Simulation summary

With PBEsol, we obtain for the band of the antisymmetric Si-C stretch of CH3 bonded to Si (mixed with the rock of CH3 bonded to Si; motion of the slab's own bonds; one mode per cell) at the reacting site before the step O-H* + HfCl4 → O-HfCl3* + HCl on TMS-functionalized SiO2(101) (α-cristobalite, 2.4 OTMS and 2.4 OH per nm²) (simulation cell of 1.6 nm²) (remark: one of several forms of this termination) an average length of the bonds undergoing the stretching vibration of 1.863 Å.